Calculated properties

[r2SCAN+SOC] AlCr3VTe8 in R3m: μ_orb of Al (spins ∥ c) = 0.002 μ_B, μ_orb of Cr (spins ∥ c) = 0.018 μ_B, m_orb(Al) for M ∥ a = 0.000 μ_B, m_orb(Cr) for M ∥ a = 0.016 μ_B
[r2SCAN+SOC] Ca2CoIr3 in R-3m: μ_orb of Ir (spins ∥ c) = 0.020 μ_B